Calculated properties

Task: estimate the DFT-LDA result for W_Se⁰ (site 4 of 4) in WMoSe4 in C2/m (24-atom cell, from the pure elements) (remark: doubtful: it includes the strain energy of another functional's geometry).
Answer: E_f 6.03 eV